SnGe2O6 [P-31m, #162] was studied in DFT (PBEsol) (remark: without LO-TO splitting), where its highest zone-center phonon frequency equals 718 cm⁻¹. Within HISS, ordered CuIn0.5Al0.5S2 [I-42m, #121] (-1.5% uniaxial deformation along [001]) is found to have a lowest optical phonon at the zone centre (negative if imaginary) of 80.33 cm⁻¹. Within DFT (PBEsol), ordered In0.25Ga0.75P [R3m, #160] is found to have a formation energy of -0.33 eV per atom. ordered Mg1.5Zn0.5In [P4/mmm, #123] was studied in DFT (LDA), where its density of states within about 0.2 eV of the Fermi level equals 0.393 states/eV per atom. Within OFR2, Ta3Ge2Si4 [C222, #21] (remark: doubtful: it includes the strain energy of another functional's geometry) is found to have a formation energy of -0.35 eV per atom. PtIrW2 [Cmmm, #65] was studied in rSCAN, where its density of states within about 0.2 eV of the Fermi level equals 0.557 states/eV per atom. Within rev-vdW-DF2, Au2CaTe2 [P-3m1, #164] is found to have an elastic constant C44 of 7.46 GPa, a Poisson's ratio (Hill average) of 0.336, a longitudinal speed of sound in a polycrystal of 2.643 km/s, a transverse speed of sound in a polycrystal of 1.313 km/s and an elastic Debye temperature of 143.9 K. MgBa2S2Cl2 [I4/mmm, #139] was studied in PBEsol+D3(BJ), where its volume equals 26.1 Å³ per atom. Within DFT (PBEsol), YAgGa [P63/mmc] is found to have a bulk modulus of 84 GPa. Cu3AuLi2 [P4/mmm, #123] was studied in DFT (r2SCAN), where its calculated band gap equals 0.00 eV. Within GW (G0W0 from r2SCAN), GaNaCs2Cl6 [Fm-3m, #225] is found to have a calculated band gap of 5.81 eV. PtNb [Amm2, #38] (-0.5% uniaxial deformation along [001]) was studied in SCAN+rVV10, where its density of states within about 0.2 eV of the Fermi level equals 0.820 states/eV per atom, its energy relative to the unstrained cell equals 0.306 meV/atom and its uniaxial stress, positive in tension equals -1.139 GPa.